Calculated properties

Ce(001)/rock salt-type KCl(001) / r²SCAN+rVV10 / equilibrium interfacial distance d_0: 3.18 Å
Bi(0001) on YVO4(100) (zircon structure) / r²SCAN+rVV10 / equilibrium interfacial distance d_0: 2.48 Å
Al(111)/rock salt-type LiCl(110) / r²SCAN+rVV10 / equilibrium interfacial distance d_0: 2.93 Å
CuZn(110)/Ca-terminated orthorhombic perovskite-type CaZrO3(010) / r²SCAN+rVV10 / equilibrium interfacial distance d_0: 2.58 Å
Ag(111)/Ga2O3(010) (β-gallia type) / r²SCAN+rVV10 / equilibrium interfacial distance d_0: 2.14 Å
Bi(0001)/rock salt-type SrO(001) / r²SCAN+rVV10 / equilibrium interfacial distance d_0: 3.16 Å
TiN(001)/HfO2(110) (polar orthorhombic hafnia type) / r²SCAN+rVV10 / equilibrium interfacial distance d_0: 1.98 Å
Mo(110)/zircon-type HfSiO4(100) / r²SCAN+rVV10 / equilibrium interfacial distance d_0: 1.97 Å
Sn(100)/fluorite-type CaF2(111) / r²SCAN+rVV10 / equilibrium interfacial distance d_0: 2.98 Å
Rh(111)/thortveitite-type Sc2Si2O7(111) / r²SCAN+rVV10 / equilibrium interfacial distance d_0: 2.03 Å
Ru(0001)/B-type pentoxide-type Ta2O5(110) / r²SCAN+rVV10 / equilibrium interfacial distance d_0: 2.11 Å
Ni(111)/Sr-terminated orthorhombic perovskite-type SrSnO3(010) / r²SCAN+rVV10 / equilibrium interfacial distance d_0: 2.41 Å
NiAl(110)/TaN(110) (rock salt type) / r²SCAN+rVV10 / equilibrium interfacial distance d_0: 2.12 Å
Bi(0001)/antifluorite-type Li2O(111) / r²SCAN+rVV10 / equilibrium interfacial distance d_0: 2.90 Å
Pd(001)/HfO2(110) (polar orthorhombic hafnia type) / r²SCAN+rVV10 / equilibrium interfacial distance d_0: 2.08 Å
CuAu(101) on GeO2(0001) (quartz structure) / r²SCAN+rVV10 / equilibrium interfacial distance d_0: 2.93 Å